Computed values

With DFT (LDA), we obtain for Cs2RbCuF6 [Fm-3m] a largest on-site spin moment of 1.103 μ_B.
With WC, we obtain for monoclinic CsTiSe2 [#15] (biaxial ε_∥ = -3%, (100) plane) a largest on-site spin moment of 1.037 μ_B.
Calculations on cubic NiO [#225] (ferromagnetic (111) planes stacked antiferromagnetically) with DFT-PBEsol yield a largest on-site spin moment of 1.289 μ_B and a total energy relative to the FM-initialised calculation of -262.1 meV per Ni atom. Measurements on NiO (Fm-3m) find an ordered moment of 2 μB (for Ni, bulk).
With M06-SX, we obtain for tetragonal Zr3Cr2C2N3 [#107] a largest on-site spin moment of 3.319 μ_B.
Calculations on monoclinic CoAg3Cu2 [#12] (parallel (FM) spin order) with DFT-PBEsol yield a largest on-site spin moment of 1.510 μ_B, a near-Fermi-level density of states (DOS, window half-width ≈ 0.4 eV) of 0.704 states/eV per atom and a degree of spin polarisation around E_F of -56.10 %.
Calculations on rhombohedral Mg2MoInO6 [#146] (biaxial ε_∥ = +2%, (0001) plane) with PBEsol+SOC yield a largest on-site spin moment of 0.768 μ_B and a max. abs. orbital moment on a single atom of 0.094 μ_B.
Calculations on NpCu4Al8 [I4/mmm] (+3% biaxial strain in the (001) plane) with DFT-r2SCAN (remark: doubtful: the result may have an error that comes from the set-up or the analysis) yield a largest on-site spin moment of 3.826 μ_B.
With PBEsol+SOC, we obtain for rhombohedral CaCu3SiGe3O12 [#148] a largest on-site spin moment of 0.594 μ_B and a max. abs. orbital moment on a single atom of 0.056 μ_B.